Calculated properties

Crystal	Space group	Case	Functional	Remark	Result
α-Al2O3	#167	Se at the O position, overall spin moment 1 μB when the defect charge is +5, 0 μB when it is +4	HSE06	it has rearranged away from the named sites; an unsure charge correction	generalized coordinate change ΔQ, charge states +5/+4 2.49 amu^½ Å; max. atomic displacement, +5/+4 0.23 angstrom
C	#227	vacancy, total spin moment of 2 μB in the 0 charge state and 3 μB in the -1 charge state, with a metastable structure in the 0 charge state	DD-r2SCAN	-	generalized coordinate change ΔQ, charge states 0/-1 0.39 amu^½ Å; max. atomic displacement, 0/-1 0.05 angstrom